Q: What does HSE give for a nitrogen interstitial neighboring zirconium incorporated on the hafnium sublattice in monoclinic HfO2 (charge +2, spin 1/2, about C1 symmetry, nucleus: Hf with 7 O at 2.03 to 2.43 Å, 3.28 Å from the atom with the most spin) (remark: the isotropic part lacks core polarization)?
A: The isotropic component of the ¹⁷⁷Hf hyperfine tensor is 10.1 MHz and the ¹⁷⁷Hf dipolar HFC A_dip (A∥ = A_iso + 2A_dip) is 1.19 MHz.